Computed values

formula; space group; theory; volume [Å³ per atom]
cubic YLi4Ag; F-43m; HISS; 19.3